Simulation summary

Ge2As2O7 (P-1) was studied in r2SCAN, where its 4p orbital population per As atom (occupied states) equals 1.6, its arsenic 4p band centre (filled states only, valence band top at zero) equals -3.61 eV, its 2p orbital population per O atom (occupied states) equals 5.0 and its oxygen 2p band centre (filled states only, valence band top at zero) equals -2.96 eV.
LiBaNpN₃ (Cmcm) was studied in r2SCAN, where its 5p orbital population per Ba atom (occupied states) equals 5.9, its barium 5p band centre (filled states only, valence band top at zero) equals -12.36 eV, its 6d orbital population per Np atom (occupied states) equals 2.0, its neptunium 6d band centre (filled states only, valence band top at zero) equals -2.87 eV, its 5f orbital population per Np atom (occupied states) equals 3.8 and its neptunium 5f band centre (filled states only, valence band top at zero) equals -1.22 eV.